[r2SCAN+rVV10] dicobalt hexacarbonyl tert-butylacetylene adsorbed on a free monolayer of WS2, coverage 0.72 per nm², intact: closest nonbonded contact between adsorbate H and surface S = 2.61 Å, largest Δd(Co-C) on adsorption = -0.012 Å, largest adsorption-induced change in Co-Co bond length = 0.012 Å